DFT results

According to Hartree-Fock, SnGa4Sb2Te in Fmm2 (under biaxial strain of +1.6% in the (001) plane) has an elastic strain energy of 4.727 meV per atom and an avg. in-plane stress (+ = tension) of 1.505 GPa.
According to MACE-MPA-0 (machine-learned potential), B20 chromium monosilicide (-4.5% axial strain along [110] at fixed cross-section) has an elastic strain energy of 24.88 meV per atom and a σ (uniaxial, tension positive) of -13.79 GPa.